Simulation summary

| formula | symmetry | system | functional | remark | result |
|---|---|---|---|---|---|
| Ba2IrO4 | I4/mmm | Al substituting for Ir, 1 in 5 | HSE | - | substitution energy E_sub -6.10 eV |
| Mn1 O5 Si1 Zn1 | No. 2 | neutral Mn antisite on the Zn site, 32-atom cell | r2SCAN+rVV10 | not the ground state | total spin magnetic moment of the cell 17 μB; maximum local spin moment 4.172 μB |
| Cu1 La2 Ni1 Pd1(010) | No. 11 | 14.5 Å film | GGA-PBEsol | - | density of states within about 0.2 eV of the Fermi energy 0.747 states/eV per atom |
| Ag3 Au2 La3(10-10) | No. 189 | 12.9 Å film | r2SCAN+SOC | doubtful: it includes the strain energy of another functional's geometry | surface energy per unit area 1.16 J m-2 |
| HfTiRh2Si2 | Pmn21 | - | r²SCAN | - | E_f -1.07 eV per atom |
| Sr2Zn4GaSn3 | P-4m2 | Sb substituting for Sn (4-fold site), 1 in 12 | GGA-PBEsol | - | substitution energy E_sub 0.03 eV |
| PtTe2 | P-3m1 | - | sX-LDA | - | density of states within about 0.4 eV of the Fermi energy 0.339 states/eV per atom |
| Mg3Ir2RhSn3 | P-62m | neutral Mg-on-Sn antisite, 27-atom cell, from the pure elements | optB88-vdW | doubtful: it includes the strain energy of another functional's geometry | formation energy E_f -0.32 eV |
| Au1 Sb1(110) | No. 225 | 6.0 Å film | DFT-LDA | doubtful: it includes the strain energy of another functional's geometry | surface energy per unit area 0.78 J m-2 |
| Mg3Y3Au2Cu | P31m | - | HSEsol | - | density of states within about 0.4 eV of the Fermi energy 0.656 states/eV per atom |
| ordered VMoS2Te1.5Se0.5 | No. 6 | - | r2SCAN+D3(BJ) | - | magnetization M 0.15 μ_B/atom |
| Ca1 Co2 Si2 | - | slab model of the (100) surface, about 10 Å thick, with Pd for the outermost Co | r²SCAN | - | density of states within about 0.2 eV of the Fermi energy 0.567 states/eV per atom |